DFT results

Q: What does LC-ωPBE-D3(BJ)/SMD//B3LYP-D4 with no outer waters give for the aqueous conversion of [Al(C6H4O2)(OH)(H2O)3] (octahedral, singlet, ligand bound by 2 phenolic O) to [Al(C6H4O2)(OH)(H2O)2] (trigonal bipyramidal, singlet, ligand bound by 2 phenolic O) (balanced by liquid water; ligand, in any protonation state: catecholate) (remark: not checked against measurements)?
A: The standard Gibbs energy change at 25 °C is -5.0 kJ/mol.

Task: estimate the r²SCAN-D4/SMD//B3LYP-D4 with no outer waters result for the aqueous conversion of [Fe(CH3N5)2(OH)2(H2O)2]⁺ (distorted octahedral, sextet, ligand bound by 2 ring N, protonated at ring N ×2) to [Fe(CH2N5)(CH3N5)(OH)(H2O)3]⁺ (octahedral, sextet, ligand bound by 2 ring N, protonated at ring N) (balanced by liquid water; ligand, in any protonation state: 5-aminotetrazolate) (remark: not checked against measurements).
Answer: standard Gibbs energy change at 25 °C 0.1 kJ/mol

Task: estimate the PBE0-D3(BJ)/SMD//B3LYP-D4 with no outer waters result for the aqueous conversion of [Ce(C2H4NO2)(OH)(H2O)5]⁺ (distorted dodecahedral, doublet, ligand bound by 1 amine N and 1 carboxyl O) to [Ce(C2H4NO2)(OH)(H2O)4]⁺ (pentagonal bipyramidal, doublet, ligand bound by 1 amine N and 1 carboxyl O) (balanced by liquid water; ligand, in any protonation state: glycinate) (remark: not checked against measurements).
Answer: standard Gibbs energy change at 25 °C -3.2 kJ/mol

Q: What does ωB97M-V/SMD//B3LYP-D4 with no outer waters give for the aqueous conversion of [Zn(C3H4N2)2(H2O)4]²⁺ (octahedral, singlet, ligand bound by 2 ring N, protonated at ring N ×2) to [Zn(C3H4N2)2(H2O)3]²⁺ (trigonal bipyramidal, singlet, ligand bound by 2 ring N, protonated at ring N ×2) (balanced by liquid water; ligand, in any protonation state: pyrazole) (remark: not checked against measurements)?
A: The standard Gibbs energy change at 25 °C is 4.0 kJ/mol.

Q: What does ωB97M-V/SMD//B3LYP-D4 with no outer waters give for the aqueous conversion of [Ce(HO2)3(H2O)3] (roughly tricapped trigonal prismatic, doublet, ligand bound by 3 O and 3 OH, protonated at coordinated O ×3) to [Ce(HO2)3(H2O)2] (dodecahedral, doublet, ligand bound by 3 O and 3 OH, protonated at coordinated O ×3) (balanced by liquid water; ligand, in any protonation state: peroxide) (remark: not checked against measurements)?
A: The standard Gibbs energy change at 25 °C is -0.4 kJ/mol.

Task: estimate the LC-ωPBE-D3(BJ)/SMD//B3LYP-D4 with no outer waters result for the aqueous conversion of [Fe(OH)(H2O)5]⁺ (octahedral, quintet) to [Fe(OH)(H2O)4]⁺ (trigonal bipyramidal, quintet) (balanced with H2O(l)) (remark: not checked against measurements).
Answer: standard Gibbs energy change at 25 °C -2.3 kJ/mol

Task: estimate the r²SCAN-D4/SMD//B3LYP-D4 with no outer waters result for the aqueous conversion of [HfF4(H2O)2] (octahedral, singlet) to [HfF4(H2O)3] (capped trigonal prismatic, singlet) (balanced with H2O(l)) (remark: not checked against measurements).
Answer: standard Gibbs energy change at 25 °C 13.4 kJ/mol

Q: What does PBE0-D3(BJ)/SMD//B3LYP-D4 with no outer waters give for the aqueous conversion of [Pb(H3SiO4)(H2O)3]⁺ (distorted seesaw, singlet, ligand bound by 1 O, protonated at O ×3) to [Pb(H3SiO4)(H2O)4]⁺ (square pyramidal, singlet, ligand bound by 1 O, protonated at O ×3) (balanced by liquid water; ligand, in any protonation state: silicate) (remark: not checked against measurements)?
A: The standard Gibbs energy change at 25 °C is 8.7 kJ/mol.

Q: What does PBE0-D3(BJ)/SMD//B3LYP-D4 with no outer waters give for the aqueous conversion of [Hf(SO4)(H2O)7]²⁺ (square antiprismatic, singlet, ligand bound by 1 sulfuryl O) to [Hf(SO4)(H2O)6]²⁺ (dodecahedral, singlet, ligand bound by 2 sulfuryl O) (balanced by liquid water; ligand, in any protonation state: sulfate) (remark: not checked against measurements)?
A: The standard Gibbs energy change at 25 °C is -11.0 kJ/mol.

Q: What does ωB97M-V/SMD//B3LYP-D4 with no outer waters give for the aqueous conversion of [Ru(C5H8NO2)(H2O)4]²⁺ (octahedral, doublet, ligand bound by 1 amine N and 1 carboxyl O) to [Ru(C5H9NO2)(OH)(H2O)4]²⁺ (octahedral, doublet, ligand bound by 1 carboxyl O, protonated at amine N) (balanced by liquid water; ligand, in any protonation state: L-prolinate) (remark: not checked against measurements)?
A: The standard Gibbs energy change at 25 °C is 17.3 kJ/mol.

Task: estimate the r²SCAN-D4/SMD//B3LYP-D4 with no outer waters result for the aqueous conversion of [Cd(C2O4)(H2O)4] (octahedral, singlet, ligand bound by 2 carboxyl O) to [Cd(C2O4)(H2O)5] (pentagonal bipyramidal, singlet, ligand bound by 2 carboxyl O) (balanced by liquid water; ligand, in any protonation state: oxalate) (remark: not checked against measurements).
Answer: standard Gibbs energy change at 25 °C 1.3 kJ/mol

Task: estimate the LC-ωPBE-D3(BJ)/SMD//B3LYP-D4 with no outer waters result for the aqueous conversion of [MoO3F(H2O)]⁻ (distorted trigonal bipyramidal, singlet) to [MoO3F]⁻ (tetrahedral, singlet) (balanced with H2O(l)) (remark: not checked against measurements).
Answer: standard Gibbs energy change at 25 °C -20.1 kJ/mol

Q: What does PBE0-D3(BJ)/SMD//B3LYP-D4 with no outer waters give for the aqueous conversion of [Bi(SO4)(H2O)6]⁺ (capped trigonal prismatic, singlet, ligand bound by 1 sulfuryl O) to [Bi(SO4)(H2O)7]⁺ (dodecahedral, singlet, ligand bound by 1 sulfuryl O) (balanced by liquid water; ligand, in any protonation state: sulfate) (remark: not checked against measurements)?
A: The standard Gibbs energy change at 25 °C is 7.6 kJ/mol.

Task: estimate the ωB97M-V/SMD//B3LYP-D4 with no outer waters result for the aqueous conversion of [CrF2(H2O)3] (square pyramidal, quintet) to [CrF2(H2O)4] (octahedral, quintet) (balanced with H2O(l)) (remark: not checked against measurements).
Answer: standard Gibbs energy change at 25 °C 9.7 kJ/mol

Q: What does LC-ωPBE-D3(BJ)/SMD//B3LYP-D4 with no outer waters give for the aqueous conversion of [Zn(C2H2N3)(H2O)5]⁺ (octahedral, singlet, ligand bound by 1 ring N) to [Zn(C2H2N3)(H2O)4]⁺ (trigonal bipyramidal, singlet, ligand bound by 1 ring N) (balanced by liquid water; ligand, in any protonation state: 1,2,4-triazole) (remark: not checked against measurements)?
A: The standard Gibbs energy change at 25 °C is -8.5 kJ/mol.

Q: What does ωB97M-V/SMD//B3LYP-D4 with no outer waters give for the aqueous conversion of [SrF(H2O)7]⁺ (distorted square antiprismatic, singlet) to [SrF(H2O)6]⁺ (pentagonal bipyramidal, singlet) (balanced by liquid water) (remark: not checked against measurements)?
A: The standard Gibbs energy change at 25 °C is 10.4 kJ/mol.

Task: estimate the r²SCAN-D4/SMD//B3LYP-D4 with no outer waters result for the aqueous conversion of [Fe(C2H3O2)(OH)(H2O)4]⁺ (octahedral, sextet, ligand bound by 1 carboxyl O) to [Fe(C2H3O2)(OH)(H2O)3]⁺ (octahedral, sextet, ligand bound by 2 carboxyl O) (balanced by liquid water; ligand, in any protonation state: acetate) (remark: not checked against measurements).
Answer: standard Gibbs energy change at 25 °C 0.3 kJ/mol

Q: What does PBE0-D3(BJ)/SMD//B3LYP-D4 with no outer waters give for the aqueous conversion of [Fe(C6H5O7)(OH)(H2O)2]⁻ (octahedral, sextet, ligand bound by 1 alcohol O and 2 carboxyl O, protonated at carboxyl O) to [Fe(C6H5O7)(OH)(H2O)]⁻ (trigonal bipyramidal, sextet, ligand bound by 1 alcohol O and 2 carboxyl O, protonated at carboxyl O) (balanced by liquid water; ligand, in any protonation state: citrate) (remark: not checked against measurements)?
A: The standard Gibbs energy change at 25 °C is 2.1 kJ/mol.

Task: estimate the PBE0-D3(BJ)/SMD//B3LYP-D4 with no outer waters result for the aqueous conversion of [RuF3(H2O)3]⁺ (octahedral, triplet) to [RuF3(H2O)4]⁺ (capped octahedral, singlet) (balanced with H2O(l)) (remark: not checked against measurements).
Answer: standard Gibbs energy change at 25 °C 106.7 kJ/mol

Task: estimate the LC-ωPBE-D3(BJ)/SMD//B3LYP-D4 with no outer waters result for the aqueous conversion of [In(OH)2(H2O)4]⁺ (octahedral, singlet) to [In(OH)2(H2O)3]⁺ (trigonal bipyramidal, singlet) (balanced by liquid water) (remark: not checked against measurements).
Answer: standard Gibbs energy change at 25 °C 7.3 kJ/mol

Q: What does ωB97M-V/SMD//B3LYP-D4 with 12 explicit outer waters and a learned potential's vibrations give for the aqueous conversion of [Cu(C3H2O4)(H2O)3] (square pyramidal, doublet, ligand bound by 2 carboxyl O) to [Cu(C3H2O4)(H2O)4] (octahedral, doublet, ligand bound by 2 carboxyl O) (balanced by liquid water; ligand, in any protonation state: malonate) (remark: not checked against measurements; unsure by about 10 kJ/mol)?
A: The standard Gibbs energy change at 25 °C is 10.0 kJ/mol.

Task: estimate the ωB97M-V/SMD//B3LYP-D4 with no outer waters result for the aqueous conversion of [Sc(HPO4)(H2O)5]⁺ (pentagonal bipyramidal, singlet, ligand bound by 2 phosphoryl O, protonated at phosphoryl O) to [Sc(HPO4)(H2O)6]⁺ (capped trigonal prismatic, singlet, ligand bound by 1 phosphoryl O, protonated at phosphoryl O) (balanced by liquid water; ligand, in any protonation state: phosphate) (remark: not checked against measurements).
Answer: standard Gibbs energy change at 25 °C 10.3 kJ/mol

Task: estimate the LC-ωPBE-D3(BJ)/SMD//B3LYP-D4 with no outer waters result for the coordination change in water from six-coordinate octahedral [TaF(OH)4(H2O)] to five-coordinate trigonal bipyramidal [TaF(OH)4] (both in the singlet state) (balanced with H2O(l)) (remark: not checked against measurements).
Answer: standard Gibbs energy change at 25 °C 13.5 kJ/mol

Q: What does ωB97M-V/SMD//B3LYP-D4 with no outer waters give for the aqueous conversion of [Sn(NH2OH)(H2O)5]²⁺ (distorted pentagonal pyramidal, singlet, ligand bound by 1 O on N, protonated at amine N) to [Sn(NH2OH)(H2O)4]²⁺ (square pyramidal, singlet, ligand bound by 1 O on N, protonated at amine N) (balanced by liquid water; ligand, in any protonation state: hydroxylamine) (remark: not checked against measurements)?
A: The standard Gibbs energy change at 25 °C is -6.3 kJ/mol.

Q: What does ωB97M-V/SMD//B3LYP-D4 with no outer waters give for the aqueous conversion of [CeF(OH)(H2O)6]²⁺ (square antiprismatic, singlet) to [CeF(OH)(H2O)5]²⁺ (capped trigonal prismatic, singlet) (balanced by liquid water) (remark: not checked against measurements)?
A: The standard Gibbs energy change at 25 °C is 0.4 kJ/mol.

Q: What does PBE0-D3(BJ)/SMD//B3LYP-D4 with no outer waters give for the aqueous conversion of [Al(C2O4)(OH)(H2O)3] (octahedral, singlet, ligand bound by 2 carboxyl O) to [Al(C2O4)(OH)(H2O)2] (trigonal bipyramidal, singlet, ligand bound by 2 carboxyl O) (balanced by liquid water; ligand, in any protonation state: oxalate) (remark: not checked against measurements)?
A: The standard Gibbs energy change at 25 °C is 6.8 kJ/mol.

Task: estimate the PBE0-D3(BJ)/SMD//B3LYP-D4 with no outer waters result for the aqueous conversion of [Cu(C2H6O7P2)(H2O)3] (square pyramidal, doublet, ligand bound by 2 phosphoryl O, protonated at alcohol O and phosphoryl O ×2) to [Cu(C2H6O7P2)(H2O)4] (square pyramidal, doublet, ligand bound by 1 phosphoryl O, protonated at alcohol O and phosphoryl O ×2) (balanced by liquid water; ligand, in any protonation state: 1-hydroxyethane-1,1-diphosphonate) (remark: not checked against measurements).
Answer: standard Gibbs energy change at 25 °C 11.1 kJ/mol

Task: estimate the PBE0-D3(BJ)/SMD//B3LYP-D4 with no outer waters result for the aqueous conversion of [Ba(C2H3O2)(H2O)7]⁺ (distorted dodecahedral, singlet, ligand bound by 1 carboxyl O) to [Ba(C2H3O2)(H2O)5]⁺ (pentagonal bipyramidal, singlet, ligand bound by 2 carboxyl O) (balanced by liquid water; ligand, in any protonation state: acetate) (remark: not checked against measurements).
Answer: standard Gibbs energy change at 25 °C -4.4 kJ/mol

Q: What does LC-ωPBE-D3(BJ)/SMD//B3LYP-D4 with no outer waters give for the aqueous conversion of [Al(C6H4O2)(H2O)4]⁺ (octahedral, singlet, ligand bound by 2 phenolic O) to [Al(C6H5O2)(OH)(H2O)4]⁺ (octahedral, singlet, ligand bound by 1 phenolic O, protonated at phenolic O) (balanced by liquid water; ligand, in any protonation state: catecholate) (remark: not checked against measurements)?
A: The standard Gibbs energy change at 25 °C is 36.2 kJ/mol.

Task: estimate the r²SCAN-D4/SMD//B3LYP-D4 with no outer waters result for the aqueous conversion of [La(HO2)3(H2O)3] (roughly tricapped trigonal prismatic, singlet, ligand bound by 3 O and 3 OH, protonated at coordinated O ×3) to [La(HO2)3(H2O)2] (square antiprismatic, singlet, ligand bound by 3 O and 3 OH, protonated at coordinated O ×3) (balanced by liquid water; ligand, in any protonation state: peroxide) (remark: not checked against measurements).
Answer: standard Gibbs energy change at 25 °C 2.7 kJ/mol

Q: What does LC-ωPBE-D3(BJ)/SMD//B3LYP-D4 with no outer waters give for the aqueous conversion of [AsO2(C2H3O2)(OH)]⁻ (distorted tetrahedral, singlet, ligand bound by 1 carboxyl O) to [As(C2H3O2)(OH)5]⁻ (octahedral, singlet, ligand bound by 1 carboxyl O) (balanced by liquid water; ligand, in any protonation state: acetate) (remark: not checked against measurements)?
A: The standard Gibbs energy change at 25 °C is 24.9 kJ/mol.

Task: estimate the ωB97M-V/SMD//B3LYP-D4 with 12 explicit outer waters and a learned potential's vibrations result for the aqueous conversion of [Pb(OH)2(H2O)2] (seesaw, singlet) to [Pb(OH)2(H2O)] (trigonal pyramidal, singlet) (balanced by liquid water) (remark: not checked against measurements; unsure by about 10 kJ/mol).
Answer: standard Gibbs energy change at 25 °C 2.0 kJ/mol